First-principles data

formula  space group  case  measured  functional  result
ZrPd2Zn  P63/mmc  no spin  -  DFT (r2SCAN)  V/N 17.0 Å³/atom
TlMnF₄  C2/c  -  TlMnF4 (phase not stated): Curie-Weiss temperature -7 K (powder, magnetic susceptibility)  r2SCAN+U fit to orders  magnon band width W_mag (fit to spin configurations) 18 meV; Curie-Weiss temperature from energy mapping 71 K; spin stiffness D (fit to magnetic orderings) 11 meV Å²
Zr4PtSi2  Cmmm  -  -  DFT (r2SCAN)  magnetization M 0.00 μ_B/atom
Tl₂ThCl₆  P312  -  -  r2SCAN+rVV10  calculated band gap 3.44 eV
Ga₂AlS₃Cl₃  Pc  -  -  DFT (PBE)  formation enthalpy -1.04 eV per atom
LiOH·3H₂O  Cm  -  -  r2SCAN+rVV10  V/N 8.0 Å³/atom
UWB₄  Cmmm  -  -  DFT (r2SCAN)  crystallographic density D_x 12.17 g/cm3; E_compound − E_competing phases -17 meV atom⁻¹; energy of cohesion 6.91 eV per atom; electronic DOS g(E_F) 0.38 per eV per atom
LaGa₂Si₂  R3̄m  -  -  DFT (r2SCAN)  compression modulus 69 GPa
La6OsBi2  P-62m  -  -  r2SCAN+rVV10  magnetization M 0.44 μ_B/atom
Ca₂SiB₇  Pnma  -  -  DFT (r2SCAN)  crystallographic density D_x 2.64 g/cm3; E_compound − E_competing phases 30 meV atom⁻¹; energy of cohesion 5.68 eV per atom; electronic DOS g(E_F) 0.12 per eV per atom
beta-copper(II) pyroarsenate  -  -  -  vdW-DF3-opt2  maximum on-site magnetic moment 0.56 Bohr magnetons; magnetic polarization J 0.00 T; FM stabilisation energy against the most favourable competing order -45 meV per magnetic atom
La2CoNiZn2  Pmc21  -  -  DFT (PBE)  V/N 19.7 Å³/atom
Mn₅GeO₈  Imm2  -  -  DFT (r2SCAN)  magnetization M 0.25 μ_B/atom
BiCdO₂I  Amm2  -  -  r2SCAN+rVV10  crystallographic density D_x 7.43 g/cm3; energy of cohesion 3.39 eV per atom
BaPdPb  P6₃/mmc  -  -  DFT (PBE)  V/N 32.1 Å³/atom
NaLuP₂S₆  P1̄  -  -  DFT (r2SCAN)  crystallographic density D_x 3.37 g/cm3; E_compound − E_competing phases -26 meV atom⁻¹; energy of cohesion 4.04 eV per atom
EuTiNbO₆  P2₁2₁2₁  -  -  DFT (r2SCAN)  formation enthalpy -3.20 eV per atom
Cu₂FeRuS₄  I4̄2m  -  -  DFT (r2SCAN)  formation enthalpy -0.35 eV per atom
Cs₂CaScI₆  P6̄m2  -  -  r2SCAN+rVV10  E_compound − E_competing phases 10 meV atom⁻¹
Pd₆Ge₂P  P6̄2m  -  -  DFT (r2SCAN)  −ΔE for reaction with S(s) 0.44 eV per atom
orthorhombic perovskite CaVO₃  -  -  density 4.291 g/cm³ (perovskite type, X-ray cell volume)  r2SCAN+U  crystallographic density D_x 4.29 g/cm3; E_compound − E_competing phases -7 meV atom⁻¹
Cs₅AuSn₄  Cm  -  -  DFT (r2SCAN)  magnetization M 0.00 μ_B/atom
Zn₄Ni₃O₈  I4/mmm  -  -  r2SCAN+U  V/N 9.9 Å³/atom
Na-ordered P2-NaCo₂O₄  Pmmn  -  Na0.5CoO2 (alloy, Pmmn): ordered moment 0.34 μB (for Co, Co1 site (larger moment), low temperature, neutron diffraction)  r2SCAN+U  maximum on-site magnetic moment 1.05 Bohr magnetons; magnetic polarization J 0.00 T; FM stabilisation energy against the most favourable competing order -18 meV per magnetic atom
LiFe₂O₃  P1̄  -  -  r2SCAN+U  magnetization M 0.00 μ_B/atom
LiLu₂SbO₆  R3  -  -  hybrid DFT (HSE06)  formation enthalpy -2.67 eV per atom
Ra₂BiI  I4₁/amd  -  -  r2SCAN+rVV10  magnetization M 0.00 μ_B/atom
Eu₆Sn₂NF  Fm3̄m  -  -  DFT (r2SCAN)  modulus of rigidity 35.5 GPa; tensile modulus 85 GPa
CsKMnAl4O9  Cmcm  -  -  r2SCAN+U  maximum on-site magnetic moment 2.63 Bohr magnetons; magnetic polarization J 0.00 T; FM stabilisation energy against the most favourable competing order -2 meV per magnetic atom
K₄WO₄Te  Pm  -  -  r2SCAN+rVV10  formation enthalpy -2.00 eV per atom
indium monoselenide  C2/m  start: HSE06  InSe (phase not stated): band gap 1.2 eV (direct, bulk)  GW (G₀W₀@HSE06)  calculated band gap 2.08 eV
α-beryllium chloride  -  -  -  diffusion Monte Carlo on cohesion (with LDA's fixed nodes, against r2SCAN+rVV10)  DMC correction to E_coh -0.16 eV per atom